We ran ωB97X-D3(BJ) on the gas-phase protolysis IrCl(CO)3 + (CH3)2NNH2 → Ir(CH3N(CH3)NH)(CO)3 + HCl and found that its interatomic distance R(Ir-N) of the newly created bond in the first product is 1.97 Å, its Mayer bond order between the newly bonded Ir and N atoms in the first product is 0.81, its Ir Hirshfeld charge (first product) is 0.01 e, its newly formed H–Cl bond distance in product 2 is 1.28 Å and its second-product Mayer bond order for the newly created H–Cl bond is 0.99.
We ran PBE0-D3(BJ)//ωB97X-D3(BJ) on the protonolysis reaction Sc(NH$_{2}$)Cl$_{2}$(g) + NH$_{3}$(g) → Sc(NH$_{2}$)$_{2}$Cl(g) + HCl(g) (remark: the same calculation in ωB97M-V missed its lab check on transition metals' reaction enthalpies) and found that its enthalpy change of the reaction at 298 K is 109.0 kJ mol⁻¹.
When a Ta substitutional on Hf (TaHf) in ZrHfO$_{4}$ in Pc (polar orthorhombic phase, Hf and Zr in alternate (001) planes, charge -1, spin 1, about C1 symmetry, nucleus: O with 1 Hf at 2.09 Å, 1 Zr at 2.10 Å and 1 Ta at 2.11 Å, 2.11 Å from the atom with the most spin) is calculated with r2SCAN on HSE06 geometries (remark: in a test radical the isotropic part was over 25% off the all-electron value), the ¹⁷O Fermi contact term is 0.51 MHz and the ¹⁷O anisotropic HFCC A$_{aniso}$ (A∥ = A$_{iso}$ + 2A_aniso) is 0.77 MHz.
We ran r2SCAN with HSE06 band edges on a Ru substitutional on Zr (RuZr) in ZrPbO$_{3}$ in Pbam (remark: a further charge may be stable; the carriers may be the host's own; a charge may not be stable) and found that its maximum stable charge state, q$_{max}$ is 4 e.
We ran r2SCAN+rVV10 on a wurtzite AlN(0001) capacitor with shorted NiAl(110) electrodes (8 cation planes thick, CsCl-type NiAl strained to fit the film, abrupt single-domain model, polarized from bottom to top, with one N moved from the film's outermost layer into the electrode at the bottom interface, one per 42 Å², neutral cell, planes counted from the interface that the polarization points away from) (remark: not checked against measurements; the electrode is strained by up to 6.0%; an electrode reconstructed) and found that its defect-induced band shift in cation layer 7 with respect to the Fermi level is 0.04 eV and its defect-induced band shift in cation layer 8 with respect to the Fermi level is 0.02 eV.
When N_Si close to the Si$_{3}$N$_{4}$–Si(001) interface (z = 2.1 Å into Si, with z = 0 at interface 1) is calculated with HSE06 (remark: one site in one model; one charge is only metastable; includes a wider rearrangement of the stack; this method missed its lab check), the thermodynamic transition level ε(-1/-2) relative to the Si valence band maximum is 1.22 eV.
We ran HSE06 on r2SCAN geometries on an O atom (bonded to 3 Ga at 1.84 to 1.88 Å) in amorphous In-Ga oxide (In:Ga = 1:2) (defect-free, quenched sample 4) (remark: such values missed their lab check; a learned potential made the glass) and found that its ¹⁷O quadrupole coupling C_Q (eQV_zz/h) is 5.91 MHz.
We ran PBEsol on HSE06 geometries on a Si vacancy (charge -1; spin moment 1 μB; 7.7 Å into the Si0.5Ge0.5 from the interface; nearest its centre are Ge at 2.0 Å, Si at 2.0 Å and Ge at 2.1 Å) in a stack of coherent epitaxial Si$_{0.5}$Ge$_{0.5}$ film on Si(001) (remark: atoms' shifts narrowly missed their lab check; one small model of the interface) and found that its defect-induced initial-state Ge 2p core-level shift for one atom 3.9 Å from the defect center is -0.24 eV and its defect-induced initial-state Ge 2p core-level shift for one atom 4.4 Å from the defect center is -0.18 eV.